Calculated properties

* reaction Ni(iPr-dad)2* → Ni(iPr-dad)* + iPr-dad* on Al-terminated NiAl(100), iPr-dad: 1,4-diisopropyl-1,4-diazabutadiene: harmonic transition-state theory on optB88-vdW//rev-vdW-DF2 (remark: the same calculation in rev-vdW-DF2 missed its lab check on barriers; the path may rise further; only an estimate, as no saddle converged) log10 kf(200 °C) in s⁻¹ 11.5, log10 kf(300 °C) in s⁻¹ 11.7, log10 kf(400 °C) in s⁻¹ 11.8, log10(k_rev/s⁻¹) at 300 °C, per site at unit coverages -29.0, log10 of the reactive sticking coefficient at 300 °C 0.0
* S diffusion along the symmetric tilt grain boundary of hcp Ru with boundary plane (11-22) and tilt axis [1-100]: PBEsol (remark: the same calculation in r2SCAN missed its lab check) energy of substitutional S above the most favourable S configuration there 0.00 eV, substitutional sulfur–ruthenium vacancy pair energy relative to the most stable sulfur state there 1.37 eV, ΔE of the S interstitial or interstitialcy vs. the most stable S configuration there 0.21 eV
* amorphous In-Ga-Zn-O (In:Ga:Zn = 2:3:1), O atom (bonded to 2 In and 2 Ga; 2.70 Å from the defect) at an O vacancy with one H 2.6 Å away (charge -1; as H on metal; the missing O was bonded to 3 In; the metals nearest to the vacant site are In at 1.5 Å, In at 2.0 Å, In at 2.3 Å, Ga at 3.1 Å and Zn at 3.2 Å): r2SCAN (remark: not checked against measurements; a learned potential made the glass; metals trap two of the electrons, and in HSE06 such forms are almost never as stable as charge +1; without the cell's charged background, about 0.2 eV higher per unit of positive charge; with the core hole its sign may differ) initial-state O 1s core-level binding energy shift relative to the O average in the defect-free film 0.35 eV, initial-state chemical shift of the O 1s XPS binding energy from the same atom's defect-free value -0.24 eV
* rupture of the Si–Br bond of the post-halogen-etch silicon model cluster SiH2(SiH3)–Br by HF(aq), explicit solvation by 3 further H2O, 1 mol dm⁻³ etchant, by an associative mechanism: ωB97M-V/SMD//B3LYP-D4 (remark: this method missed its lab check; no saddle was found, so a constrained structure stands in for it) second-step (Si–Br bond scission) transition-state electronic energy relative to the reactants at infinite separation -58.8 kJ mol⁻¹
* GaN(0001) under −3.0% lateral strain with an adlayer of hydrogen outside the reaction site, reaction NH3(g) + CH3* → NH2* + CH4(g) (exchange with a surface group; the molecule's H atom bonds to the surface group's C atom, and the rest of the molecule stays on the surface) at a surface Ga atom, 0.75 ML H coverage, H on an adjacent Ga, 0.99 nm² surface cell: RPBE//r2SCAN+rVV10 (remark: not checked against measurements) activation barrier relative to the adsorbed state 1.48 eV, transition-state energy relative to the separated reactants 0.37 eV, activation energy of the reverse reaction starting from the adsorbed products 0.36 eV
* W (Im-3m, no. 229), ordered alloy formed by replacing 1 out of every 16 W atoms with Sb, W15Sb (Pm-3m), neutral cell, [100] uniaxial tension with lateral and shear stresses relaxed: r2SCAN strain perpendicular to both the pulling direction and [010] at 1% axial extension -0.3 %, strain perpendicular to both the pulling direction and [010] at 2.5% axial extension -0.8 %, strain perpendicular to both the pulling direction and [010] at 5% axial extension -1.5 %, strain perpendicular to both the pulling direction and [010] at 7.5% axial extension -2.3 %, strain perpendicular to both the pulling direction and [010] at 10% axial extension -3.1 %, strain perpendicular to both the pulling direction and [010] at 12.5% axial extension -3.9 %
* ordered Hf0.5Zr0.5O2 (Pc, no. 7), O interstitial neighboring a Ta-on-Hf substitution (O_i–Ta_Hf), polar orthorhombic phase, Hf and Zr in alternate (001) planes, charge +1, on the O site with 2 Zr at 2.04 to 2.16 Å and 1 Hf at 2.13 Å, atom: Zr with 8 O at 2.09 to 2.34 Å, 2.1 Å from the defect: r2SCAN ground-state q_Bader(Zr) 2.67 e, change in Zr Bader charge relative to the perfect crystal 0.00 e
* O vacancy with added S near the amorphous HfO2/amorphous SiO2 interface, depth in a-HfO2 = 1.2 Å, relative to interface 1: HSE06 (remark: one site in one model; shallow levels aren't counted; the passivant doesn't stay bonded at the defect; the defect moves or rebonds away from this site; includes a wider rearrangement of the stack; a more oxidized form may be more stable) preferred charge state for a Fermi level at the valence band top of amorphous HfO2 6 e, q at EF = E_CBM of amorphous HfO2 0.00 e
* CH2CH2I* on PF3-precovered Rh(111), 3.0 PF3 nm⁻², 1.01 nm² of surface per periodic cell: r2SCAN+rVV10//rev-vdW-DF2 (remark: the same calculation in rev-vdW-DF2 missed its lab check on clean surfaces; an adsorbed state may be short-lived; the slab's lower magnetic state isn't used) formation energy w.r.t. CH4(g) + HI(g) + H2(g) 0.60 eV
* aqueous [Ca(C6H6O7)(H2O)5], dodecahedral, singlet, ligand bound by 1 alcohol OH and 2 carboxyl O, protonated at carboxyl O and coordinated alcohol O; ligand, in any protonation state: citrate: B3LYP-D4/C-PCM with no outer waters smallest bond length r(Ca–O) to a ligand carboxyl group 2.366 Å, maximum bond length d(Ca–O) to the ligand's carboxyl oxygen 2.421 Å, d(Ca–OH, ligand alcohol) 2.523 Å, shortest bond distance between calcium and an aqua ligand 2.424 Å, length of the longest calcium–water bond 2.559 Å
* amorphous In-Ga-Zn-O (In:Ga:Zn = 2:1:3), O atom (bonded to 4 Zn; 3.77 Å from the defect) at interstitial H (charge +1; as a hydroxyl; nearest metals Zn at 2.5 Å, Zn at 2.5 Å, Zn at 2.6 Å, In at 2.7 Å and In at 3.2 Å): HSE06 on r2SCAN geometries (remark: such values missed their lab check; a learned potential made the glass; includes a lasting rearrangement of the glass) C_Q(¹⁷O) 1.39 MHz
* Ru(C2H5)Cl(CO)3* → RuCl(CO)3* + C2H5* on Al/Ru-terminated RuAl(110): r2SCAN+rVV10//rev-vdW-DF2 (remark: this method puts whole depositions too far uphill; a ligand is bound by another atom than usual; the slab's lower magnetic state isn't used) reaction energy with each species adsorbed separately -0.37 eV
* reaction TiCpCl3* → TiCl3* + (Cp)* on Al-terminated γ-TiAl(110) precovered with 6.6 H per nm², 1.37 nm² of surface per periodic cell: optB88-vdW//rev-vdW-DF2 (remark: the same calculation in rev-vdW-DF2 missed its lab check on clean surfaces' barriers; counts from the reactant's rearranged layer; the top may be too high, as its layer is in a higher form than the reactant's; DFT didn't follow the whole path; it binds differently on the clean surface; the clean surface's value is doubtful) ETS(covered) − ETS(clean), both relative to the gas phase -0.90 eV
* the gas-phase ion-pair formation e⁻ + Sb(tBu)Cl2 → Sb(tBu)Cl⁺ + Cl⁻ + e⁻: PBE0-D3(BJ)//ωB97X-D3(BJ) (remark: not checked against measurements) thermodynamic threshold (T = 0 K) 7.55 eV
* As vacancy near the interface of Al2O3 on As-terminated GaAs(001), 3.6 Å into the GaAs from interface 1, the upper As-terminated (001) face of GaAs against Al2O3, at a site bonded to 4 Ga: HSE06 (remark: one site in one model; one charge is only metastable; includes a wider rearrangement of the stack; the defect moves or rebonds away from this site; this method missed its lab check; includes rebonding) total mass-weighted displacement, +3/+1 20.1 amu^½ Å
* reaction SiCl4* → SiCl3* + Cl* on Ni-terminated δ-Ni2Si(100) (axes b < a < c) precovered with 2.9 PF3 per nm², 1.05 nm² of surface per periodic cell: r2SCAN+rVV10//rev-vdW-DF2 (remark: the same calculation in rev-vdW-DF2 missed its lab check on clean surfaces' barriers; the layer rearranges into a higher form than its reference, and a lower one may exist; the saddle is mainly another motion than the bond's breaking) activation energy from the adsorbed reactant 0.52 eV, Ea of the reverse step, with the products adsorbed apart as the reference 1.94 eV